Calculated properties

| compound | system | theory | remark | result |
|---|---|---|---|---|
| isolated neutral K–Sn atom pair | lowest electronic state found, relative to the separate atoms | scalar-relativistic ωB97M-V | not checked against measurements | pair interaction energy at an interatomic distance of 0.25 Å 9862.8 eV; pair interaction energy at an interatomic distance of 0.3 Å 6546.5 eV; pair interaction energy at an interatomic distance of 0.35 Å 4416.7 eV; pair interaction energy at an interatomic distance of 0.4 Å 3103.6 eV; pair interaction energy at an interatomic distance of 0.45 Å 2255.6 eV; pair interaction energy at an interatomic distance of 0.5 Å 1687.8 eV |
| an isolated pair of neutral Fe and Pt atoms | lowest electronic state found, relative to the separate atoms | scalar-relativistic Hartree-Fock | not checked against measurements; lacks spin-orbit coupling, which matters here | pair interaction energy at an interatomic distance of 1 Å 150.6 eV; pair interaction energy at an interatomic distance of 1.1 Å 94.41 eV; pair interaction energy at an interatomic distance of 1.2 Å 60.94 eV; pair interaction energy at an interatomic distance of 1.3 Å 40.34 eV; pair interaction energy at an interatomic distance of 1.4 Å 26.46 eV; pair interaction energy at an interatomic distance of 1.5 Å 17.44 eV |
| an isolated pair of neutral Mo and Xe atoms | lowest electronic state found, relative to the separate atoms | scalar-relativistic LDA | not checked against measurements | pair interaction energy at an interatomic distance of 1.4 Å 56.88 eV; pair interaction energy at an interatomic distance of 1.5 Å 38.29 eV; pair interaction energy at an interatomic distance of 1.6 Å 25.67 eV; pair interaction energy at an interatomic distance of 1.8 Å 11.42 eV; pair interaction energy at an interatomic distance of 2 Å 4.985 eV; pair interaction energy at an interatomic distance of 2.2 Å 2.223 eV |
| isolated neutral Ar–Kr atom pair | lowest electronic state found, relative to the separate atoms | scalar-relativistic PBE0 | the same calculation in r2SCAN missed its lab check on noble gases' repulsion below 80 eV | pair interaction energy at an interatomic distance of 0.2 Å 11815.8 eV; pair interaction energy at an interatomic distance of 0.25 Å 7227.6 eV; pair interaction energy at an interatomic distance of 0.3 Å 4711.1 eV; pair interaction energy at an interatomic distance of 0.35 Å 3253.5 eV; pair interaction energy at an interatomic distance of 0.4 Å 2351.3 eV; pair interaction energy at an interatomic distance of 0.45 Å 1713.6 eV |
| isolated neutral S–Rb atom pair | lowest electronic state found, relative to the separate atoms | scalar-relativistic ωB97M-V | not checked against measurements | pair interaction energy at an interatomic distance of 0.5 Å 1178.6 eV; pair interaction energy at an interatomic distance of 0.6 Å 664.9 eV; pair interaction energy at an interatomic distance of 0.7 Å 410.9 eV; pair interaction energy at an interatomic distance of 0.8 Å 271.0 eV; pair interaction energy at an interatomic distance of 0.9 Å 182.4 eV; pair interaction energy at an interatomic distance of 1 Å 122.5 eV |
| isolated neutral P–Cd atom pair | lowest electronic state found, relative to the separate atoms | scalar-relativistic ωB97M-V | not checked against measurements | pair interaction energy at an interatomic distance of 0.25 Å 7752.0 eV; pair interaction energy at an interatomic distance of 0.3 Å 5155.3 eV; pair interaction energy at an interatomic distance of 0.35 Å 3583.8 eV; pair interaction energy at an interatomic distance of 0.4 Å 2515.4 eV; pair interaction energy at an interatomic distance of 0.45 Å 1806.3 eV; pair interaction energy at an interatomic distance of 0.5 Å 1331.7 eV |
| isolated neutral Ne–Sc atom pair | lowest electronic state found, relative to the separate atoms | scalar-relativistic MP2 | not checked against measurements | pair interaction energy at an interatomic distance of 1.5 Å 5.967 eV; pair interaction energy at an interatomic distance of 1.6 Å 3.907 eV; pair interaction energy at an interatomic distance of 1.8 Å 1.800 eV; pair interaction energy at an interatomic distance of 2 Å 0.964 eV; pair interaction energy at an interatomic distance of 2.2 Å 0.568 eV; pair interaction energy at an interatomic distance of 2.4 Å 0.374 eV |
| isolated neutral Mn–Cu atom pair | lowest electronic state found, relative to the separate atoms | scalar-relativistic Hartree-Fock | not checked against measurements | pair interaction energy at an interatomic distance of 2 Å 1.543 eV; pair interaction energy at an interatomic distance of 2.2 Å 0.574 eV |
| isolated neutral Te–Cs atom pair | lowest electronic state found, relative to the separate atoms | scalar-relativistic LDA | not checked against measurements | pair interaction energy at an interatomic distance of 0.35 Å 10152.6 eV; pair interaction energy at an interatomic distance of 0.4 Å 7097.7 eV; pair interaction energy at an interatomic distance of 0.45 Å 5087.8 eV; pair interaction energy at an interatomic distance of 0.5 Å 3745.0 eV; pair interaction energy at an interatomic distance of 0.6 Å 2073.8 eV; pair interaction energy at an interatomic distance of 0.7 Å 1243.5 eV |
| isolated neutral Mg–P atom pair | lowest electronic state found, relative to the separate atoms | scalar-relativistic LDA | not checked against measurements | pair interaction energy at an interatomic distance of 0.4 Å 867.5 eV; pair interaction energy at an interatomic distance of 0.45 Å 667.9 eV; pair interaction energy at an interatomic distance of 0.5 Å 516.1 eV; pair interaction energy at an interatomic distance of 0.6 Å 291.7 eV; pair interaction energy at an interatomic distance of 0.7 Å 170.9 eV; pair interaction energy at an interatomic distance of 0.8 Å 105.5 eV |
| an isolated pair of neutral F and Sc atoms | lowest electronic state found, relative to the separate atoms | scalar-relativistic PBE0 | not checked against measurements | pair interaction energy at an interatomic distance of 0.4 Å 863.7 eV; pair interaction energy at an interatomic distance of 0.45 Å 640.7 eV; pair interaction energy at an interatomic distance of 0.5 Å 471.5 eV; pair interaction energy at an interatomic distance of 0.6 Å 253.0 eV; pair interaction energy at an interatomic distance of 0.7 Å 139.4 eV; pair interaction energy at an interatomic distance of 0.8 Å 79.85 eV |
| an isolated pair of neutral Si and Ag atoms | lowest electronic state found, relative to the separate atoms | scalar-relativistic ωB97M-V | not checked against measurements | pair interaction energy at an interatomic distance of 1.8 Å 0.983 eV; pair interaction energy at an interatomic distance of 2 Å -0.955 eV; pair interaction energy at an interatomic distance of 2.2 Å -1.685 eV |
| an isolated pair of neutral Ni and Xe atoms | lowest electronic state found, relative to the separate atoms | scalar-relativistic PBE0 | not checked against measurements | pair interaction energy at an interatomic distance of 0.3 Å 9207.1 eV; pair interaction energy at an interatomic distance of 0.35 Å 6186.8 eV; pair interaction energy at an interatomic distance of 0.4 Å 4346.0 eV; pair interaction energy at an interatomic distance of 0.45 Å 3088.5 eV; pair interaction energy at an interatomic distance of 0.5 Å 2200.5 eV; pair interaction energy at an interatomic distance of 0.6 Å 1195.6 eV |
| isolated neutral Tc–Pb atom pair | lowest electronic state found, relative to the separate atoms | scalar-relativistic MP2 | not checked against measurements; lacks spin-orbit coupling, which matters here | pair interaction energy at an interatomic distance of 2.2 Å -0.071 eV; pair interaction energy at an interatomic distance of 2.4 Å -1.200 eV |
| an isolated pair of neutral K and Rb atoms | lowest electronic state found, relative to the separate atoms | scalar-relativistic PBE0 | not checked against measurements | pair interaction energy at an interatomic distance of 1.2 Å 71.30 eV; pair interaction energy at an interatomic distance of 1.3 Å 51.25 eV; pair interaction energy at an interatomic distance of 1.4 Å 37.00 eV; pair interaction energy at an interatomic distance of 1.5 Å 26.90 eV; pair interaction energy at an interatomic distance of 1.6 Å 19.60 eV; pair interaction energy at an interatomic distance of 1.8 Å 10.39 eV |
| isolated neutral Ga–Cd atom pair | lowest electronic state found, relative to the separate atoms | scalar-relativistic r2SCAN | not checked against measurements | pair interaction energy at an interatomic distance of 1.3 Å 43.05 eV; pair interaction energy at an interatomic distance of 1.4 Å 27.93 eV; pair interaction energy at an interatomic distance of 1.5 Å 18.25 eV; pair interaction energy at an interatomic distance of 1.6 Å 11.87 eV; pair interaction energy at an interatomic distance of 1.8 Å 4.913 eV; pair interaction energy at an interatomic distance of 2 Å 1.808 eV |
| an isolated pair of neutral Si and Ir atoms | lowest electronic state found, relative to the separate atoms | scalar-relativistic CCSD(T) | not checked against measurements | pair interaction energy at an interatomic distance of 0.5 Å 1537.2 eV; pair interaction energy at an interatomic distance of 0.6 Å 847.3 eV; pair interaction energy at an interatomic distance of 0.7 Å 500.5 eV; pair interaction energy at an interatomic distance of 0.8 Å 307.1 eV |
| an isolated pair of neutral Pt atoms | lowest electronic state found, relative to the separate atoms | scalar-relativistic PBE0 | not checked against measurements | pair interaction energy at an interatomic distance of 1 Å 328.2 eV; pair interaction energy at an interatomic distance of 1.1 Å 202.6 eV |
| isolated neutral Se–Pd atom pair | lowest electronic state found, relative to the separate atoms | scalar-relativistic r2SCAN | not checked against measurements; the basis may hold a barely bound electron too tightly | pair interaction energy at an interatomic distance of 0.35 Å 6430.3 eV |
| isolated neutral N–Sb atom pair | lowest electronic state found, relative to the separate atoms | scalar-relativistic r2SCAN | not checked against measurements | pair interaction energy at an interatomic distance of 0.15 Å 11635.0 eV; pair interaction energy at an interatomic distance of 0.2 Å 6753.4 eV; pair interaction energy at an interatomic distance of 0.25 Å 4185.3 eV; pair interaction energy at an interatomic distance of 0.3 Å 2746.7 eV; pair interaction energy at an interatomic distance of 0.35 Å 1903.5 eV; pair interaction energy at an interatomic distance of 0.4 Å 1375.8 eV |
| isolated neutral Zn–Nb atom pair | lowest electronic state found, relative to the separate atoms | scalar-relativistic MP2 | not checked against measurements | pair interaction energy at an interatomic distance of 0.9 Å 205.0 eV; pair interaction energy at an interatomic distance of 1 Å 129.9 eV; pair interaction energy at an interatomic distance of 1.1 Å 83.58 eV; pair interaction energy at an interatomic distance of 1.2 Å 54.30 eV; pair interaction energy at an interatomic distance of 1.3 Å 35.73 eV; pair interaction energy at an interatomic distance of 1.4 Å 23.92 eV |
| isolated neutral Be–I atom pair | lowest electronic state found, relative to the separate atoms | scalar-relativistic MP2 | not checked against measurements | pair interaction energy at an interatomic distance of 0.125 Å 9673.0 eV; pair interaction energy at an interatomic distance of 0.15 Å 7066.8 eV; pair interaction energy at an interatomic distance of 0.2 Å 4173.3 eV; pair interaction energy at an interatomic distance of 0.25 Å 2632.2 eV; pair interaction energy at an interatomic distance of 0.35 Å 1206.2 eV; pair interaction energy at an interatomic distance of 0.4 Å 872.4 eV |
| isolated neutral Sr–Ta atom pair | lowest electronic state found, relative to the separate atoms | scalar-relativistic r2SCAN | not checked against measurements; lacks spin-orbit coupling, which matters here | pair interaction energy at an interatomic distance of 1.1 Å 144.0 eV; pair interaction energy at an interatomic distance of 1.2 Å 93.80 eV; pair interaction energy at an interatomic distance of 1.3 Å 61.50 eV; pair interaction energy at an interatomic distance of 1.4 Å 40.62 eV; pair interaction energy at an interatomic distance of 1.5 Å 26.81 eV; pair interaction energy at an interatomic distance of 1.6 Å 17.48 eV |
| isolated neutral Sc–I atom pair | lowest electronic state found, relative to the separate atoms | scalar-relativistic r2SCAN | not checked against measurements | pair interaction energy at an interatomic distance of 2 Å 0.742 eV; pair interaction energy at an interatomic distance of 2.2 Å -2.067 eV; pair interaction energy at an interatomic distance of 2.4 Å -3.354 eV |
| isolated neutral Ni–Hg atom pair | lowest electronic state found, relative to the separate atoms | scalar-relativistic ωB97M-V | not checked against measurements | pair interaction energy at an interatomic distance of 0.8 Å 465.0 eV; pair interaction energy at an interatomic distance of 0.9 Å 284.5 eV; pair interaction energy at an interatomic distance of 1 Å 179.3 eV; pair interaction energy at an interatomic distance of 1.1 Å 115.2 eV; pair interaction energy at an interatomic distance of 1.2 Å 74.66 eV; pair interaction energy at an interatomic distance of 1.3 Å 48.30 eV |
| isolated neutral H–Nb atom pair | lowest electronic state found, relative to the separate atoms | scalar-relativistic CCSD(T) | not checked against measurements | pair interaction energy at an interatomic distance of 0.6 Å 63.67 eV; pair interaction energy at an interatomic distance of 0.7 Å 37.32 eV; pair interaction energy at an interatomic distance of 0.8 Å 22.20 eV; pair interaction energy at an interatomic distance of 0.9 Å 13.09 eV; pair interaction energy at an interatomic distance of 1 Å 7.334 eV; pair interaction energy at an interatomic distance of 1.1 Å 3.582 eV |
| Sb + Sb system (two neutral atoms in free space) | lowest electronic state found, relative to the separate atoms | scalar-relativistic ωB97M-V | not checked against measurements | pair interaction energy at an interatomic distance of 0.8 Å 749.1 eV; pair interaction energy at an interatomic distance of 0.9 Å 478.5 eV; pair interaction energy at an interatomic distance of 1 Å 303.3 eV; pair interaction energy at an interatomic distance of 1.1 Å 193.5 eV; pair interaction energy at an interatomic distance of 1.2 Å 125.1 eV; pair interaction energy at an interatomic distance of 1.3 Å 82.00 eV |
| isolated neutral Mg–Pd atom pair | lowest electronic state found, relative to the separate atoms | scalar-relativistic Hartree-Fock | not checked against measurements | pair interaction energy at an interatomic distance of 1.1 Å 60.32 eV; pair interaction energy at an interatomic distance of 1.2 Å 38.47 eV; pair interaction energy at an interatomic distance of 1.3 Å 24.48 eV; pair interaction energy at an interatomic distance of 1.4 Å 15.49 eV; pair interaction energy at an interatomic distance of 1.5 Å 9.758 eV; pair interaction energy at an interatomic distance of 1.6 Å 6.066 eV |
| isolated neutral Al–Rb atom pair | lowest electronic state found, relative to the separate atoms | scalar-relativistic LDA | not checked against measurements | pair interaction energy at an interatomic distance of 0.5 Å 999.5 eV; pair interaction energy at an interatomic distance of 0.6 Å 570.4 eV; pair interaction energy at an interatomic distance of 0.7 Å 339.1 eV; pair interaction energy at an interatomic distance of 0.8 Å 216.6 eV; pair interaction energy at an interatomic distance of 0.9 Å 146.9 eV; pair interaction energy at an interatomic distance of 1 Å 102.5 eV |
| isolated neutral Y–Bi atom pair | lowest electronic state found, relative to the separate atoms | scalar-relativistic LDA | not checked against measurements | pair interaction energy at an interatomic distance of 0.35 Å 10872.2 eV; pair interaction energy at an interatomic distance of 0.4 Å 7491.5 eV; pair interaction energy at an interatomic distance of 0.45 Å 5252.2 eV; pair interaction energy at an interatomic distance of 0.5 Å 3765.0 eV; pair interaction energy at an interatomic distance of 0.6 Å 2080.3 eV; pair interaction energy at an interatomic distance of 0.7 Å 1226.3 eV |
| an isolated pair of neutral O and Mg atoms | lowest electronic state found, relative to the separate atoms | scalar-relativistic Hartree-Fock | not checked against measurements | pair interaction energy at an interatomic distance of 0.07 Å 12400.4 eV; pair interaction energy at an interatomic distance of 0.1 Å 7352.9 eV; pair interaction energy at an interatomic distance of 0.125 Å 5160.9 eV; pair interaction energy at an interatomic distance of 0.15 Å 3811.1 eV; pair interaction energy at an interatomic distance of 0.2 Å 2307.7 eV; pair interaction energy at an interatomic distance of 0.25 Å 1513.1 eV |
| an isolated pair of neutral Ne and S atoms | lowest electronic state found, relative to the separate atoms | scalar-relativistic r2SCAN | not checked against measurements | pair interaction energy at an interatomic distance of 0.1 Å 11831.0 eV; pair interaction energy at an interatomic distance of 0.125 Å 8307.5 eV; pair interaction energy at an interatomic distance of 0.15 Å 6133.4 eV; pair interaction energy at an interatomic distance of 0.2 Å 3631.8 eV; pair interaction energy at an interatomic distance of 0.25 Å 2289.4 eV; pair interaction energy at an interatomic distance of 0.3 Å 1517.7 eV |